DFT results

Crystal  Case  Theory  Remark  Result
amorphous InGaZnO4  O atom (bonded to 1 Ga and 2 Zn; 2.77 Å from the defect) at an O vacancy (charge +2; the missing O was bonded to 2 Ga and 1 Zn; nearest metals Ga at 2.1 Å, Zn at 2.2 Å, Ga at 2.6 Å, Zn at 3.0 Å and In at 3.2 Å)  HSE06 on r²SCAN geometries  such values missed their lab check; a learned potential made the glass  C_Q (e²qQ/h) of ¹⁷O 5.81 MHz
amorphous SiO2 with 4.1 OH/nm²  reaction C2H3O2* + H2 → AcOH + H* at a full inhibitor layer of acetic acid (bound by AcOH + OH* → C2H3O2* + H2O; 3.4 per nm²), at a gas pressure of 10 Pa, in a 1.45 nm² simulation cell  transition-state theory on optB88-vdW//r²SCAN+rVV10  r2SCAN+rVV10 missed its lab check on layers' densities and losses; one patch of a glass that a learned potential made; the slab has a lower form  Arrhenius activation energy of the reaction from the adsorbed state at 250 °C 1.80 eV; log10 of the first-order rate constant for reaction of the adsorbed species, in s⁻¹, at 250 °C -7.4; log10 of the reverse rate constant in s⁻¹ at 250 °C 2.2; Arrhenius desorption energy E_des of the gaseous product, T = 250 °C 0.55 eV; base-10 logarithm of the product desorption rate constant in s⁻¹ at 250 °C 11.0; log10 γ (γ = reaction probability per collision) at 250 °C -19.6
silicon (100) surface, 2×1 dimer reconstruction, with one chlorine atom on each dimer atom  reaction PH3 → PH2* + H* (opening one of the surface's Si-Si bonds), 1.18 nm² surface unit cell  optB88-vdW//r²SCAN+rVV10  not checked against measurements  reaction energy with the products still adsorbed, referenced to the separated reactants 0.37 eV
H-transfer step from adsorbed CH2N to the Ru(10-11) surface, CH2N* → HCN* + H*  -  optB88-vdW//rev-vdW-DF2  the same calculation in rev-vdW-DF2 missed its lab check  energy barrier for the surface reaction from the adsorbed initial state 0.50 eV
m-HfO2  Ni replacing Hf (NiHf), total magnetic moment 2 μB for q = 0 and 1 μB for q = -1  HISS  the spin is unsure; a lower electronic state was found; the host also self-traps holes; such barriers missed their lab check, and real ones can be far lower  Marcus barrier for valence-band hole capture by the -1 charge state 0.00 eV
ZrCp(NMe2)3 adsorbed on bare Mo(110)  adsorbed as the whole molecule, 0.89 per square nanometre  r²SCAN+rVV10  this method missed its lab check  E_ad (negative values indicate attraction to the surface) -3.61 eV